Simulation summary

We ran r²SCAN on Pd3NiIr4Ge3Si5 [Pm] and found that its formation energy per atom is -0.54 eV/atom. We ran MACE-MPA-0 (machine-learned potential) on chalcopyrite CuAlSe2 [I-42d] and found that its formation energy per atom is -0.64 eV/atom.